Computed values

At the rev-vdW-DF2//r2SCAN+rVV10 level, the reaction [CH3O3S]* + Hf(NMe2)4 → NMe2* + [CH3O3S]Hf(NMe2)3 (Hf(NMe2)4 = tetrakis(dimethylamido)hafnium) at a full inhibitor layer of methanesulfonic acid (bound by MeSO3H + OH* → CH3SO3* + H2O; 3.4 per nm²), less one molecule per cell, on amorphous SiO2 surface bearing 4.1 OH groups per nm² (1.45 nm² periodic slab model) (remark: not checked against measurements; a higher saddle may lie on the way; an unconfirmed saddle; one patch of a glass that a learned potential made; the slab has a lower form) shows an energy of the transition state with respect to the separated reactants of -0.29 eV and an activation energy Ea referenced to the adsorbed state of 0.37 eV.
At the optB88-vdW//r2SCAN+rVV10 level, the reaction [C5H14NSi]* + SiH(NMe2)3 → NMe2* + [C5H14NSi]SiH(NMe2)2* (SiH(NMe2)3 = tris(dimethylamino)silane) at a full inhibitor layer of (dimethylamino)trimethylsilane (bound by SiMe3(NMe2) → SiC5H14N* + ½ H2; 1.9 per nm²) on bare Ru(0001) (1.57 nm² cell) (remark: not checked against measurements; from a constrained structure, not a true saddle) shows an energy of the transition state with respect to the separated reactants of 3.48 eV and an activation energy Ea referenced to the adsorbed state of 4.19 eV.
At the r2SCAN+rVV10 level, the reaction C6H18NSi2* + H2O → SiMe3(NHSiMe3) + OH* at a full inhibitor layer of hexamethyldisilazane (bound by SiMe3(NHSiMe3) → Si2C6H18N* + ½ H2; 2.0 per nm²) on clean W(110) (1.48 nm² periodic slab model) (remark: this method missed its lab check on layers' densities and losses; a higher saddle may lie on the way; some of the layer's molecules broke further as it was packed) shows an energy of the transition state with respect to the separated reactants of 0.33 eV.